Computed values

| formula | space group | case | theory | D(E) averaged from about 0.2 eV below to about 0.2 eV above EF [states/eV per atom] | spin polarization around the Fermi energy [%] | largest atomic spin magnetic moment [μ_B] |
|---|---|---|---|---|---|---|
| Ca2FeCoO6 | Fm-3m, No. 225 | with the lattice vectors of Sr2FeCoO6 | DFT-LDA | 0.407 | -61.00 | 2.571 |